{"compound": "Ge3Ir2Te3", "space_group": "R-3", "method": "r2SCAN+D4", "ΔEf [eV atom⁻¹]": -0.36}
{"compound": "Pt2TeSe", "space_group": "R3m", "method": "optB86b-vdW", "net magnetic moment μ [μB/atom]": 0.00}
{"compound": "Li-Pt compound Li5Pt", "space_group": "P6/mmm", "method": "DFT (r2SCAN)", "ρ_calc [g/cc]": 4.24, "ΔE vs. competing phases [meV per atom]": 22, "energy of cohesion [eV atom⁻¹]": 2.55, "density of states at the Fermi level [per eV per atom]": 0.21}
{"compound": "CaPdH2 (calcium palladium hydride)", "space_group": "P4/mmm", "method": "r2SCAN+rVV10, from the Fermi surface", "directionally averaged Drude plasma energy [eV]": 6.00}
{"compound": "AlPO4", "space_group": "C2221", "method": "r2SCAN+rVV10", "ρ_calc [g/cc]": 2.46, "ΔE vs. competing phases [meV per atom]": 16, "energy of cohesion [eV atom⁻¹]": 5.99, "measured": "density = 2.28 g/cm³ (orthorhombic (pseudotetragonal), calculated from X-ray cell)"}
{"compound": "KMgHF2", "space_group": "P4/mmm", "method": "DD-RSH-CAM", "offset of the lowest direct gap above the band gap calculated with DD-RSH-CAM [eV]": 0.22}
{"compound": "Li2ZrS3 (lithium zirconium sulfide)", "space_group": "C2/c", "method": "DFT (r2SCAN)", "ρ_calc [g/cc]": 3.12, "ΔE vs. competing phases [meV per atom]": 18, "energy of cohesion [eV atom⁻¹]": 4.66}
{"compound": "ThOsI (thorium osmium iodide)", "space_group": "P-3m1", "method": "DFT (r2SCAN)", "remark": "the magnetic order is undecided", "net magnetic moment μ [μB/atom]": 0.05}